DFT results

compound, symmetry, case, method, remark, result, measured
Y2Ag2SeS3, Cm, -, r²SCAN, -, mean longitudinal polar phonon 34 meV, -
Sr3Ge2B6O16, No. 2, -, r²SCAN, -, nearest neighbours (B–O) 1.34 Å; nearest neighbours (Ge–O) 1.74 Å; nearest neighbours (Sr–O) 2.52 Å, -
YTiNi, P4/nmm, -, r²SCAN, -, resistivity at 300 K 49.0 μΩ cm, -
LiTiO(AsO4), No. 62, -, r²SCAN, -, rms displacement along one axis at 0 K (Li) 0.101 Å; rms displacement along one axis at 0 K (Ti) 0.039 Å; rms displacement along one axis at 0 K (As) 0.034 Å; rms displacement along one axis at 0 K (O) 0.060 Å, -
Rb2MnP2S6, No. 14, -, r2SCAN+rVV10, -, mean on site force constant (Rb) 23 N/m; mean on site force constant (Mn) 70 N/m; mean on site force constant (P) 392 N/m; mean on site force constant (S) 143 N/m, -
C8H10MnN12, No. 2, -, r2SCAN+rVV10, without LO-TO splitting, highest zone-center phonon frequency 3526 cm⁻¹, -
RbLu(SO4)2, P2/c, -, r²SCAN, -, calculated band gap 6.80 eV, -
Cu3PSe2S2, No. 31, -, HSE06 + SOC, -, undoped conductivity over relaxation time (900 K) 0.00064 ×10¹⁸ per Ω m s, -
CaCuP, No. 194, free holes, r2SCAN + SOC, "The undoped crystal's own electrons and holes change the coefficient by 10 μV/K or more up to 10¹⁹ per cm³ at 300 K, up to 10²⁰ at 600 K and up to 10²⁰ at 900 K, and the second set's often at heavier doping and lower temperature too. Those values hang on the overlap, and on giving electrons and holes the same relaxation time. r2SCAN can close a real gap. HSE06 gives these bands a gap of 0.40 eV", Seebeck coefficient at 600 K (doping 1e+18 per cm³) 22 μV/K; Seebeck coefficient at 600 K (doping 1e+19 per cm³) 28 μV/K; Seebeck coefficient at 600 K (doping 1e+20 per cm³) 70 μV/K, -
BaAg2O4, No. 88, 600 K, r²SCAN, -, frequency below which heat is carried in 100 nm grains (50%) 59 cm-1; frequency below which heat is carried in 100 nm grains (90%) 139 cm-1, -
UP2S7, No. 70, 600 K, r2SCAN+rVV10, -, frequency below which heat is carried in 100 nm grains (50%) 29 cm-1; frequency below which heat is carried in 100 nm grains (90%) 72 cm-1, -
Ca6Se5, No. 12, 600 K, r2SCAN+rVV10, -, frequency below which heat is carried in 100 nm grains (50%) 71 cm-1; frequency below which heat is carried in 100 nm grains (90%) 128 cm-1, -
rock-salt BaSe, -, free holes, r2SCAN + SOC, -, Seebeck coefficient at 600 K (doping 1e+18 per cm³) 669 μV/K; Seebeck coefficient at 600 K (doping 1e+19 per cm³) 472 μV/K; Seebeck coefficient at 600 K (doping 1e+20 per cm³) 284 μV/K; Seebeck coefficient at 600 K (doping 1e+21 per cm³) 142 μV/K, -
Ni2V2O7, No. 14, -, r2SCAN+U, -, mean on site force constant (Ni) 189 N/m; mean on site force constant (V) 743 N/m; mean on site force constant (O) 253 N/m, -
Mg3MoO6, R-3, holes, r2SCAN + SOC, "The holes are so heavy that they may hop rather than move in bands, which the calculation assumes", Seebeck coefficient at 900 K (doping 1e+18 per cm³) 848 μV/K; Seebeck coefficient at 900 K (doping 1e+19 per cm³) 649 μV/K; Seebeck coefficient at 900 K (doping 1e+20 per cm³) 451 μV/K; Seebeck coefficient at 900 K (doping 1e+21 per cm³) 252 μV/K, -
InS, No. 58, 300 K, r²SCAN, -, median speed (heat carriers along the worst direction) 1.3 km/s; median lifetime (heat carriers along the worst direction) 38 ps, -
MoO3, No. 161, -, HSE, -, electronic permittivity 4.81; refractive index 2.19; birefringence 0.233; reflectance below the gap 0.140; electronic polarisability 7.19 Å³ per formula unit, "MoO3 (Pnma): electronic permittivity 5.7, refractive index 2.3"
TaTe3, No. 63, -, r²SCAN, -, electron phonon coupling lambda 0.51; three lowest branches share of lambda 19 %; superconducting temperature 0.82 K; superconducting temperature anisotropic 0.94 K; superconducting temperature by McMillan's formula 0.95 K; superconducting temperature by Allen and Dynes formula 0.97 K, -
AgBiSCl2, No. 63, -, r²SCAN, -, electronic permittivity 6.29; refractive index 2.51; birefringence 0.256; reflectance below the gap 0.185; electronic polarisability 18.5 Å³ per formula unit; highest polar longitudinal frequency 310 cm-1, -
CaScGaS4, Imma, -, r²SCAN, -, isochoric specific heat at 298 K 0.558 J/(g K), -
Sc2GeBr2, No. 166, 300 K, r2SCAN+rVV10, -, cubic forces at classical thermal displacements percent of harmonic 19; four phonon percent of heat carrying phonons scattering 6; tunnelling percent of conductivity 2, -
Mg6ZrO8, No. 225, -, r²SCAN, -, highest phonon frequency 710 cm-1; highest longitudinal phonon frequency at gamma 710 cm-1; mean phonon frequency 370 cm-1; Debye temperature of the mean phonon frequency 710 K; widest phonon gap 47 cm-1; zero point energy 68.8 meV/atom, -
half-Heusler TbNiSb, No. 216, -, HSE, -, undoped conductivity over relaxation time (300 K) 0.00067 ×10¹⁸ per Ω m s; undoped conductivity over relaxation time (600 K) 0.16 ×10¹⁸ per Ω m s; undoped conductivity over relaxation time (900 K) 1.2 ×10¹⁸ per Ω m s, -
MnAl2Te4, No. 121, -, r2SCAN+rVV10 and PBEsol+U, -, electronic permittivity 7.78; ionic permittivity 2.15; refractive index 2.79; birefringence 0.006; reflectance below the gap 0.223; electronic polarisability 36.2 Å³ per formula unit, -